{"compound": "reaction HCl* → Cl* + H* on Al-terminated θ-CuAl2(001) precovered with 5.5 Cl per nm²", "system": "lateral cell area: 1.46 nm²", "method": "harmonic transition-state theory on r2SCAN+rVV10//rev-vdW-DF2", "remark": "the same calculation in rev-vdW-DF2 missed its lab check on clean surfaces' barriers", "log10(k_rev/s⁻¹) at 300 °C, per site at unit coverages": 0.1}
{"compound": "monoclinic HfO2", "space_group": "P21/c", "system": "vacancy of O next to interstitial H, charge -2, spin 1/2, on the O site with 4 Hf at a mean 2.20 Å, about C1 symmetry, nucleus: O with 4 Hf at 2.11 to 2.27 Å, 2.27 Å from the atom with the most spin", "method": "r2SCAN on HSE06 geometries", "remark": "the sign means little, as η is near 1", "oxygen-17 quadrupole coupling constant (QCC) [MHz]": -0.49}
{"compound": "amorphous 2:1:1 indium-gallium-zinc oxide", "system": "In atom (bonded to 6 O at 2.11 to 2.39 Å), pristine structure from quench run 4", "method": "LAK on r2SCAN geometries", "remark": "such values missed their lab check, which had only other elements; a learned potential made the glass; the sign means little, as η is near 1", "C_Q (e²qQ/h) of ¹¹⁵In [MHz]": -161}
{"compound": "a-InGaZnO₄ at a low density of 4.75 g/cm³", "system": "O atom (neighbours Ga at 1.86 Å (which has 4 O), Zn at 2.00 Å (3 O), Zn at 2.06 Å (4 O), In at 2.32 Å (6 O)), pristine structure from quench run 8", "method": "LAK ΔSCF on r2SCAN geometries", "remark": "not checked against measurements; a learned potential made the glass", "O 1s XPS binding energy shift vs. the mean over O atoms in the defect-free film [eV]": -0.15}
{"compound": "gaseous Ge(SMe)4", "method": "PBE0-D3(BJ)", "molecular dipole moment [D]": 0.01, "orbital energy of the HOMO [eV]": -6.86, "calculated E_LUMO − E_HOMO [eV]": 5.82, "zero-point vibrational correction [kJ mol⁻¹]": 413.6, "standard molar entropy at 298 K [J/(mol K)]": 529, "harmonic wavenumber of the strongest infrared band [cm^-1]": 410}
{"compound": "gas-phase dissociative ionization e⁻ + Pd(acac)2 → Pd(acac)⁺ + acac + 2 e⁻", "system": "acac: acetylacetonato", "method": "PBE0-D3(BJ)//ωB97X-D3(BJ)", "remark": "not checked against measurements", "thermochemical onset at 0 K [eV]": 10.91}
{"compound": "beta-Si3N4", "space_group": "P63/m", "system": "B on Si's site next to C on N's site, charge +2, on the N site with 3 Si at 1.73 Å, atom: N with 1 C at 1.35 Å and 2 Si at 1.87 to 1.89 Å, 1.3 Å from the defect", "method": "r2SCAN ΔSCF", "remark": "such values missed their lab check; less sure, as charge may have moved towards the hole", "nitrogen 1s core-electron binding energy minus its value at the same site in the defect-free lattice [eV]": 2.98, "ΔEB(N 1s) relative to the perfect-crystal N site average [eV]": 2.68, "final-state contribution to the N 1s core-level shift relative to the same site in the perfect crystal [eV]": -0.62}
{"compound": "p-OSG (SiCOH) with 2 CH3 per 3 Si (cell composition Si₂₇C₁₈O₄₅H₅₄)", "system": "one CO2 molecule, at the bottleneck in one periodic cell, closest contact 2.72 Å between C of the gas and H of the glass, opening centred 2.68 Å from the nearest atom of the undisturbed structure", "method": "r2SCAN on r2SCAN+rVV10 geometries", "remark": "not checked against measurements; the glass is a bond-switching model; a lower path may be missing", "activation energy for permeation, from the gas phase to the top of the easiest path through the glass [eV]": -0.07, "diffusion energy barrier ΔE_diff (top of the easiest pathway through the glass, with the lowest-energy site as zero) [eV]": 0.17}
{"compound": "process e⁻ + SiOF(OH) → SiOF + OH⁻ (dissociative attachment, gas phase)", "method": "ωB97M-V//ωB97X-D3(BJ)", "remark": "not checked against measurements", "thermochemical onset at 0 K [eV]": 3.61}
{"compound": "single Mo adatom on Ru(0001) with 0.25 ML Sn substituted into the top layer", "method": "RPBE", "remark": "not checked against measurements; the added element's arrangement is assumed", "Ea for hopping along the fast-diffusion direction [eV]": 1.562, "activation barrier for atomic exchange between the adatom and the surface layer [eV]": 1.717}
{"compound": "alpha-cristobalite SiO₂ (101) surface, single silanol coverage 4.9 /nm²", "system": "reaction O-Zr(NMe2)3* → O-Zr(NMe2)(NMeCH2)* + HNMe2 (hydrogen transfer between ligands; following O-H* + Zr(NMe2)4 → O-Zr(NMe2)3* + HNMe2; the grafted Zr is bonded to one O and one OH of the surface), lateral cell area of 1.63 nm²", "method": "rev-vdW-DF2//r2SCAN+rVV10", "remark": "not checked against measurements; other bonds change too", "energy of reaction to the separated products [eV]": 0.94, "surface reaction energy excluding product desorption [eV]": 0.32, "desorption energy of the gas-phase product [eV]": 0.62}
{"compound": "isolated system of one neutral selenium atom and one neutral bromine atom", "system": "lowest electronic state found, relative to the separated-atom limit", "method": "scalar-relativistic ωB97M-V", "remark": "not checked against measurements", "V(r = 0.7 Å) [eV]": 598.4, "V(r = 0.8 Å) [eV]": 354.1, "V(r = 0.9 Å) [eV]": 222.1, "V(r = 1 Å) [eV]": 144.5, "V(r = 1.1 Å) [eV]": 95.39, "V(r = 1.2 Å) [eV]": 62.67}
{"compound": "bulk crystalline InF₃", "space_group": "R-3c", "system": "etch reaction InF3(s) + 3 CH3OH(g) → In(OCH3)3(g) + 3 HF(g)", "method": "HSE06-D3(BJ)//r2SCAN+rVV10", "remark": "only r2SCAN+rVV10 has a lab check's verdict", "overall ΔE per removed atom [eV]": 4.33}
{"compound": "butanal adsorbed on 4H-SiC(0001), with one OH on each top Si atom", "system": "coverage 1.02 × 10¹⁴ cm⁻², molecular state", "method": "RPBE-D3//r2SCAN+rVV10", "remark": "not checked against measurements; an idealized termination", "adsorption energy, defined as E(adsorbate/surface) − E(surface) − E(free adsorbate) [eV]": -0.40}
{"compound": "gaseous RuBr2(CO)3", "system": "name: dibromotricarbonylruthenium", "method": "ωB97M-V//ωB97X-D3(BJ)", "Ru 4d character of the excess-electron orbital in the relaxed anion [%]": 45, "C 2p character of the excess-electron orbital in the relaxed anion [%]": 15, "C 2s character of the excess-electron orbital in the relaxed anion [%]": 14, "Br 4p character of the excess-electron orbital in the relaxed anion [%]": 13, "O 2p character of the excess-electron orbital in the relaxed anion [%]": 6, "fraction of the relaxed anion's excess-electron orbital outside the occupied free-atom shells [%]": 6}
{"compound": "gas-phase dissociative ionization e⁻ + SiF(OMe)3 → Si(OMe)3⁺ + F + 2 e⁻", "method": "r2SCAN-D4//ωB97X-D3(BJ)", "remark": "not checked against measurements", "thermochemical onset at 0 K [eV]": 13.09}
{"compound": "the gas-phase dissociation Y(OH)3⁻ → Y(OH)2⁻ + OH", "method": "ωB97M-V//ωB97X-D3(BJ)", "remark": "not checked against measurements; a structure keeps a stray imaginary mode", "0 K dissociation energy [eV]": 4.81}
{"compound": "amorphous 4:2:3 indium-gallium-zinc oxide", "system": "In atom (neighbours O at 2.05, 2.12, 2.14, 2.18 and 2.53 Å; nearest metal Zn at 3.13 Å; 2.11 Å from the defect) at an O vacancy (charge +1; the missing O was bonded to 1 In, 1 Ga and 1 Zn; nearest metals Ga at 1.7 Å, Zn at 1.9 Å, In at 2.1 Å, In at 3.2 Å and Ga at 3.3 Å)", "method": "HSE06 on r2SCAN geometries", "remark": "not checked against measurements; a learned potential made the glass; this method's Ga and In couplings were 30 to 70% too small in two measured radicals; the isotropic part lacks core polarization; this form is never the stable one in HSE06", "a_iso(¹¹⁵In) [MHz]": 60.0, "¹¹⁵In hyperfine coupling tensor principal component (smallest in magnitude) [MHz]": 44.2, "middle eigenvalue of the In-115 hyperfine matrix (ordered by magnitude) [MHz]": 46.4, "largest-magnitude eigenvalue of the In-115 hyperfine matrix [MHz]": 89.3}
{"compound": "amorphous indium gallium oxide with an atomic In:Ga ratio of 1:1", "system": "In atom (neighbours O at 2.10, 2.15, 2.16, 2.17 and 2.23 Å; nearest metal In at 3.23 Å; 5.01 Å from the defect) at interstitial H (charge 0; as a hydroxyl; nearest metals Ga at 2.4 Å, Ga at 2.6 Å, In at 2.7 Å, In at 2.8 Å and Ga at 2.8 Å)", "method": "HSE06 on r2SCAN geometries", "remark": "not checked against measurements; a learned potential made the glass; this method's Ga and In couplings were 30 to 70% too small in two measured radicals; the isotropic part lacks core polarization; this form is never the stable one in HSE06", "a_iso(¹¹⁵In) [MHz]": 64.2, "¹¹⁵In hyperfine coupling tensor principal component (smallest in magnitude) [MHz]": 63.4, "middle eigenvalue of the In-115 hyperfine matrix (ordered by magnitude) [MHz]": 63.9, "largest-magnitude eigenvalue of the In-115 hyperfine matrix [MHz]": 65.4}
{"compound": "reaction 8 Al(CH3CH(CH2)CH3)3(g) + RuCl2(CO)3(g) → RuAl6(s) + 2 AlCl(g) + 12 CH3CH(CH3)CH3(g) + 12 CH3C(CH2)CH3(g) + 3 CO(g)", "method": "RPBE//rev-vdW-DF2", "remark": "this method missed its lab check, putting depositions too far uphill", "ZPE-uncorrected reaction energy (electronic energies only) [eV]": -4.16, "Gibbs free energy change at 200 °C for gaseous reactants and products each at 1 bar [eV]": -19.26, "Gibbs free energy change at 300 °C for gaseous reactants and products each at 1 bar [eV]": -22.21, "Gibbs free energy change at 400 °C for gaseous reactants and products each at 1 bar [eV]": -25.11}
{"compound": "the gas-phase dissociative electron attachment e⁻ + TiCp2Me → TiCpMe + Cp⁻", "method": "ωB97M-V//ωB97X-D3(BJ)", "remark": "not checked against measurements", "thermochemical onset at 0 K [eV]": 2.12}
{"compound": "AlN(10-10), with one F on each top Al and one H on each top N, after adsorbing 8.6 HF per nm²", "system": "A = 0.93 nm² per surface cell", "method": "r2SCAN+rVV10", "remark": "a rebuilt layer, which a real surface needn't reach; from a provisional projection", "ICOHP_avg,before of retained Al–N back bonds for surface Al that ends up bonded to 1 added F [eV]": -5.53, "⟨ICOHP⟩ of intact Al–N backbonds, after modification, surface Al with 1 added F [eV]": -5.45}
{"compound": "reaction Ti(NH2)CpCl2* → TiCpCl2* + NH2* on N/Ti-terminated TiN(100)", "method": "harmonic transition-state theory on optB88-vdW//rev-vdW-DF2", "remark": "the same calculation in rev-vdW-DF2 missed its lab check on barriers", "log10(kf/s⁻¹) at 200 °C": 4.9, "log10(kf/s⁻¹) at 300 °C": 6.3, "log10(kf/s⁻¹) at 400 °C": 7.3, "log10(k_rev/s⁻¹) at 300 °C, per site at unit coverages": 8.0}
{"compound": "oxidation of the germanium model compound GeH(GeH₃)F–GeH₃ at its Ge–Ge bond by the HO₂⁻ anion in water", "system": "with 3 extra water molecules treated explicitly, 1 mol L⁻¹ etchant, oxidation via a multistep mechanism", "method": "ωB97M-V/C-PCM//B3LYP-D4", "remark": "this method missed its lab check", "Gibbs energy change ΔG for forming the prereaction complex from the separated reactants at 25 °C [kJ mol⁻¹]": 34.3, "Gibbs energy of the addition intermediate at 25 °C measured from the isolated reactants [kJ mol⁻¹]": -22.5, "Gibbs energy at 25 °C of the 2nd TS (forming bond Ge–O, breaking bonds Ge–Ge and O–O) minus that of the separated reactants [kJ mol⁻¹]": 66.0, "relative Gibbs energy of the post-reaction complex (25 °C, separated reactants as zero) [kJ mol⁻¹]": -378.1}
{"compound": "Sc(C₂H₅)Br₂(a) → ScBr₂(a) + C₂H₅(a), Al₃Sc(111), Al/Sc termination", "method": "harmonic transition-state theory on optB88-vdW//rev-vdW-DF2", "remark": "the same calculation in rev-vdW-DF2 missed its lab check on barriers", "log10(kf/s⁻¹) at 200 °C": 6.7, "log10(kf/s⁻¹) at 300 °C": 7.8, "log10(kf/s⁻¹) at 400 °C": 8.5, "log10(k_rev/s⁻¹) at 300 °C, per site at unit coverages": 10.0}
{"compound": "an isolated pair of neutral Ti and Ru atoms", "system": "lowest electronic state found, spin-unrestricted", "method": "scalar-relativistic Hartree-Fock", "remark": "unlike r2SCAN's", "number of unpaired electrons (nα − nβ) at r = 0.45 Å": 2, "number of unpaired electrons (nα − nβ) at r = 0.5 Å": 2}
{"compound": "Si(100)-(2×1) with 0.5 ML OH and 0.5 ML H (one of each on every dimer, OH all on one side of the row)", "system": "band of the Mo-O stretch of O bonded to Mo and Si (mixed with the Si-O stretch of O bonded to Mo and Si; motion of the slab's own bonds; one mode per cell) at the reacting site after the step O-H* + MoO2Cl2 → O-MoO2Cl* + HCl, A_cell = 1.2 nm²", "method": "DFT (PBEsol)", "remark": "the product may have lower forms", "harmonic wavenumber [cm^-1]": 538}
{"compound": "scission of surface-bound (CH₃)₂NNH₂ into surface-bound N(CH₃)₂ and NH₂ on Ir(111) predosed with F to 11.6 atoms/nm²", "system": "lateral cell area: 1.03 nm²", "method": "harmonic transition-state theory on RPBE//rev-vdW-DF2", "remark": "may be too fast, as any rise to the separated fragments isn't counted", "log10(kf/s⁻¹) at 200 °C": 5.7, "log10(kf/s⁻¹) at 300 °C": 7.1, "log10(kf/s⁻¹) at 400 °C": 8.1}
{"compound": "FE ZrO₂(001) (Pca2_1) between Co-terminated CoSi₂(001) plates with no voltage across them", "system": "8-cation-layer film, CaF2-type CoSi₂ electrodes strained to the film's lattice, monodomain, sharp interfaces, polarization referenced to the cubic fluorite phase", "method": "LDA on r2SCAN+rVV10 geometries", "remark": "the same calculation in r2SCAN+rVV10 missed its lab check; includes any change in the interface's bonding", "n-type SBH difference between polarization states (away from minus toward the electrode) [eV]": -1.00}
{"compound": "Ti on In's site with added H near the interface of amorphous HfO2 on amorphous In3GaZn2O8", "system": "3.1 Å into the amorphous In3GaZn2O8 from interface 1", "method": "r2SCAN meta-GGA", "remark": "one site in one model; not checked against measurements", "reaction energy for defect passivation using H₂ molecules as source or sink of atoms, Fermi level at the middle of the amorphous In₃GaZn₂O₈ band gap (exothermic negative) [eV]": -1.08}
{"compound": "gas-phase oxidative addition Ru(chd)(CO)2 + SiH2Cl2 → RuH(SiHCl2)(chd)(CO)2", "system": "chd: 1,3-cyclohexadiene", "method": "PW6B95-D3(BJ)//ωB97X-D3(BJ)", "remark": "the same calculation in ωB97M-V missed its lab check on transition metals' reaction enthalpies; a species has a lower, rearranged form; the bond is only partly broken in the product", "heat of reaction ΔH at 298 K [kJ mol⁻¹]": -119.4}
{"compound": "amorphous In-Ga-Zn oxide (In:Ga:Zn = 3:1:2)", "system": "O atom (bonded to 2 In and 1 Ga; 2.43 Å from the defect) at an O vacancy holding one H (charge -1; as H on metal; the missing O was bonded to 2 In, 1 Ga and 1 Zn; nearest metals Zn at 1.9 Å, Ga at 2.0 Å, In at 2.1 Å, In at 2.4 Å and Ga at 3.4 Å)", "method": "LAK on r2SCAN geometries", "remark": "such values missed their lab check; a learned potential made the glass; it may ionize in a larger cell; metals trap two of the electrons, and in HSE06 such forms are almost never as stable as charge +1", "¹⁷O C_Q [MHz]": 4.89}